Simulation summary

Si solute at the Σ5(001) twist GB in bcc Mo (Mo-site substitution, solute areal density 2.01 nm⁻²) was studied in r²SCAN, where its min. Si-Mo interatomic distance, d_min equals 2.51 Å, its Bader partial charge on the Si solute equals -0.60 e and its change in grain boundary normal expansion with respect to the clean boundary equals -0.02 Å.